* rubidium monosilicide in P3m1: HSE06+D3(BJ) (remark: doubtful: it includes the strain energy of another functional's geometry) formation energy 0.11 eV atom⁻¹
* Al2GaInP4 in P-4m2: DFT (LDA) (remark: doubtful: it includes the strain energy of another functional's geometry) formation energy -0.44 eV atom⁻¹
* BGa2LuRu2 in P4/mmm: DFT-HSE06 (remark: doubtful: it includes the strain energy of another functional's geometry) formation energy -0.69 eV atom⁻¹
* Au2HgSiTe4 in I-42m: DFT-PBEsol formation energy -0.02 eV atom⁻¹
* InAl3BSb5 in R3m: DFT-PBEsol formation energy 0.13 eV atom⁻¹
* N2TeZr2 in P6_3/mmc: DFT-r2SCAN formation energy -1.66 eV atom⁻¹
* LaMgRh4 in F-43m: r2SCAN+rVV10 formation energy -0.45 eV atom⁻¹
* As2Ba4Bi2InTl3 in Cm: DFT-r2SCAN formation energy -0.81 eV atom⁻¹